DFT results

DD-RSH-CAM predicts that Sb_B in low-pressure magnesium boron nitride (1/6 substitution) has a computed largest Eg near the Fermi energy of 2.981 eV and a computed occupied-unoccupied gap of 2.981 eV.
HSE06 predicts that Zn substituting for Al in Ca2GaAl (space group Cmcm) (1 in 8) has a density of states N(E) averaged over approximately EF ± 0.4 eV of 0.449 states/eV per atom.
LDA gives a (100)-oriented KHI2 surface (space group I4/mcm) (t_film = 3.9 Å) a surface energy of 0.24 J/m2.
r²SCAN gives RuIrCu (space group P4/nmm) a computed band gap Eg of 0.00 eV.
PBEsol predicts that a (001)-oriented SrAgBi surface (space group P4/nmm) (t_film = 22.5 Å) has a surface energy of 0.34 J/m2.
BEEF-vdW predicts that In_Cd (site 1 of 5) in Cd5ZnSe6 (space group P1) (1/10 substitution) (remark: doubtful: it includes the strain energy of another functional's geometry) has a substitution energy of 0.72 eV.
PBEsol gives In4Al3As2Sb5 (space group Cm) a computed occupied-unoccupied gap of 0.000 eV.
r²SCAN gives Vac_Ca^× in CaScGa (space group P4/nmm) (supercell of 24 atoms) a density of states N(E) averaged over approximately EF ± 0.4 eV of 0.769 states/eV per atom.
r2SCAN+rVV10+SOC predicts that a (010)-oriented LaO2 surface (space group C2/m) (t_film = 10.2 Å) has an IP of 3.80 eV.
HSE12s gives a sheet of Nb3TeI7 (space group P3m1) (3 layers) (remark: doubtful: the gap is so narrow that the bands may be crossed or inverted) a computed lowest direct band-gap energy E_dir of 0.085 eV.
HSE06 gives a neutral S interstitial in SrLaAgS2Te (space group Cmcm) (36-atom cell) a largest displacement magnitude among host-lattice atoms of 1.422 Å.
r2SCAN+rVV10 predicts that Co_Sr^× in melilite-type Sr2CoGe2O7 (supercell of 48 atoms) has a computed occupied-unoccupied gap of 0.312 eV.